aqueous species V(C4H4O6)(H2O)4⁺, octahedral, triplet, ligand bound by 1 alcohol O and 1 carboxyl O, protonated at alcohol O and carboxyl O; ligand, in any protonation state: L-tartrate; B3LYP-D4/C-PCM with 12 explicit outer waters; mean bond length from V to the ligand's alcohol O: 1.866 angstrom; average V–O(carboxyl) bond length: 2.041 angstrom; average V–OH₂ bond length: 2.077 angstrom; no. of H-bonds donated to outer H₂O: 8; number of H-bonds accepted by the solute from the outer waters: 6